PBE+D3 run on fluorite CdF2 [Fm-3m, no. 225], under 12 GPa pressure finished: calculated band gap = 3.3 eV; vs experiment: CdF2 (Fm-3m) at ambient pressure: band gap 8.0 eV (approximate value)
LDA run on GaBN2 [P-6m2] finished: calculated band gap = 2.1 eV
vdW-DF-C09 run on NaSr2SiI [P4mm, no. 99], +4.5% shear, axes [100] and [001] finished: calculated band gap = 0.0 eV
PBE0 run on Al3PAsSb [P3m1, no. 156] finished: calculated band gap = 1.8 eV
GFN1-xTB (tight binding) run on Ge9Si5 [R3m], +1.6% biaxial strain in the (0001) plane finished: calculated band gap = 0.3 eV
PBE run on HfO2 [Pca21] finished: calculated band gap = 4.3 eV; vs experiment: HfO2 (phase not stated): band gap 5.8 eV
HSE06@PBE run on MgSiAs2O8 [Amm2, no. 38], uniaxial strain ε = +1% along [010] finished: calculated band gap = 4.1 eV
HSEsol run on GaAlPSb [Pmm2, no. 25], cell parameters taken from GaAlAsSb (remark: doubtful: the step to a band edge, which was taken from another method's bands, may not hold here) finished: calculated band gap = 0.8 eV